r2SCAN meta-GGA gives Ni in an interstitial position in C1 Nb1 [Fm-3m] (remark: not checked against measurements) a solution energy (against bulk Ni) of 3.72 eV.
HSE06 hybrid DFT predicts that Ge on Te's site in BiSbTe3 [P2/m] (an ordered alloy, on the 2n site with 1 Sb + 2 Bi neighbours at a mean 3.04 Å) (remark: an unsure finite-size correction; spin-orbit coupling matters here, and is left out; this method missed its lab check) has a transition level above valence band (0/-2) of 0.15 eV and a transition level below conduction band (0/-2) of 0.49 eV.
r2SCAN meta-GGA predicts that Cu1 Zn1 [Pm-3m] (tensile axis ∥ [111], all other σij = 0) has a transverse strain (along [1-10], at 1% tensile strain) of -0.2 % and a transverse strain (along [1-10], at 2.5% tensile strain) of -0.5 %.
HSE06 on r²SCAN+rVV10 geometries predicts that a bilayer of ZrSSe (S-Zr-Se from the bottom) in AbC BaC stacking (site letters run upward through the stack, cations lowercase and anions uppercase) (remark: not checked against measurements) has a calculated band gap of 1.38 eV.